Computed values

At the r2SCAN+rVV10 level, OsCd3In8Sn4As16 (space group I-4m2) shows a theoretical band gap of 0.00 eV.
At the an optimally tuned hybrid with spin-orbit coupling level, SnAu2BaS4 (space group C2221, orthorhombic) shows a theoretical band gap of 1.69 eV.
According to r2SCAN, FeY2Ge4 (space group Amm2, orthorhombic) has a volume of 19.7 Å³ per atom.
According to r2SCAN, VIr7N16 (space group P1, triclinic) has a formation energy of 0.23 eV per atom.
At the r2SCAN level, tetragonal Mn2Gd2BaO7 (space group P42/mnm, tetragonal) shows a shear modulus of 75 GPa and a Young's modulus of 193 GPa.
According to r2SCAN+rVV10, PbRb2O3 (space group Cmc21, orthorhombic) has a density of 5.91 g/cm³, an energy above competing phases of -42 meV/atom and a cohesive energy of 3.62 eV/atom. Experimentally, PbRb2O3 (Pnma) has a density of 5.84 g/cm³ (single crystal, X-ray density, X-ray diffraction).
According to r2SCAN, Ca3Ru2O7 (space group Cmc21) has a density of 4.97 g/cm³, an energy above competing phases of 8 meV/atom, a cohesive energy of 5.49 eV/atom and a states at Fermi level of 0.30 per eV per atom.
According to r2SCANh, palladium(II) selenide (space group P42/m, tetragonal) has a theoretical band gap of 0.26 eV. When PdSe (P42/m) is measured, the band gap is 0.2 eV (B34, polycrystal, thermal gap, n-type).
According to r2SCAN+rVV10, Ru3FeCe2 (space group R-3m, rhombohedral) has a volume of 17.3 Å³ per atom.
According to r2SCAN, Al3MnHf2 (space group R-3m, rhombohedral) has a formation energy of -0.48 eV per atom.
According to r2SCAN, a (310)-oriented surface of Sn7Pb (space group P-43m, cubic) has a surface energy of 0.65 J/m².
According to the study of a defect (r2SCAN+rVV10, against HSE06's band edges), Y on Nb's site in NbSe2Cl2 (space group P-1) has a defect's formation energy in mid-gap, under the growth that favours it of 1.28 eV.